Computed values

| crystal | space group | system | functional | largest shift of a host atom [Å] |
|---|---|---|---|---|
| In2O3 | Pbcn | Li_i^{0}, 40-site supercell | DFT (r2SCAN) | 0.410 |
| TiWAlC | P-3m1 | neutral C interstitial, 32-atom cell | DFT-LDA | 0.195 |
| La2TaNbO8 | P2 | v_O^{0} (site 4 of 4), 24-site supercell | DFT (r2SCAN) | 0.301 |
| fcc Ir | Fm-3m | N_i^{0}, 27-site supercell | DFT (PBE) | 0.211 |